Crystal  Symmetry  Case  Theory  DOS within ~0.4 eV of EF [states/eV per atom]
Ca2Au3InAl4  P-4m2  neutral N interstitial, 30-atom cell  r²SCAN+rVV10  0.379
Ba2Pd4CuSn3  P-4m2  strontium atom occupying a barium lattice site, 1/8 substitution  r²SCAN+SOC  0.539